CH2CHCH(ads) → CHCHCH(ads) + H(ads) on TiN(100) with mixed N/Ti termination / harmonic transition-state theory on r2SCAN+rVV10//rev-vdW-DF2 (remark: the same calculation in rev-vdW-DF2 missed its lab check on barriers) / decadic logarithm of the forward rate coefficient in s⁻¹ at 200 °C: -4.4 / decadic logarithm of the forward rate coefficient in s⁻¹ at 300 °C: -1.6 / decadic logarithm of the forward rate coefficient in s⁻¹ at 400 °C: 0.3 / common logarithm of the rate constant of the back reaction in s⁻¹ per site, at 300 °C and unit coverages: 6.3